Computed values

BaAg6Te4 in Cm was studied in r²SCAN+rVV10, where its electrons per atom (filled shells, Ag 4d) equals 9.9, its band centre from the valence band top (filled shells, Ag 4d) equals -4.42 eV, its electrons per atom (filled shells, Ba 5p) equals 6.0, its band centre from the valence band top (filled shells, Ba 5p) equals -13.80 eV, its electrons per atom (filled shells, Te 5s) equals 1.8 and its band centre from the valence band top (filled shells, Te 5s) equals -11.41 eV.
Within r2SCAN, CsNaSiF6 in P312 is found to have a distance to the next valence band of 0.00 eV.
Within r²SCAN+U, Sr2MnAsO6 in I4/m is found to have a hole mass (in the ab plane) of 1.6 m_e and a hole mass (along c) of 0.51 m_e.
Within r2SCAN, La4Rh in Pm is found to have a states at the Fermi level of 1.09 per eV per atom.
Within r2SCAN, KC3O4N3 in C2/m is found to have a distance to the next valence band of 1.11 eV.
PdAgAuSn2 in P4/nmm was studied in r2SCAN, where its electrons per atom (filled shells, Sn 5s) equals 1.6, its band centre from the Fermi level (filled shells, Sn 5s) equals -7.15 eV, its electrons per atom (filled shells, Sn 5p) equals 2.5 and its band centre from the Fermi level (filled shells, Sn 5p) equals -3.64 eV.
RbVBr3 in P-3c1 was studied in r²SCAN+U+rVV10, where its electron mass (in the ab plane) equals 22 m_e and its electron mass (along c) equals 15 m_e.
Ba2CmWO6 in C2/m was studied in r²SCAN+U, where its largest spin moment within a sphere equals 6.30 μB.